Calculated properties

| Formula | Symmetry | System | Method | Cleavage energy [J/m2] |
|---|---|---|---|---|
| Janus PtSSe | P3m1 | sheet, 3 layers | PBE+D3(BJ) | 0.8 |
| HfSSe | P-3m1, trigonal | two-dimensional structure, 2-layer | PBE+D3(BJ) | 0.4 |
| PdPtCl4 | Pc, monoclinic | two-dimensional structure, thickness 1 layer | PBE+D3(BJ) | 0.4 |
| ordered Hf0.5Zr0.5S2 | P2/m, monoclinic | two-dimensional structure, 2-layer | PBE+D3(BJ) | 0.4 |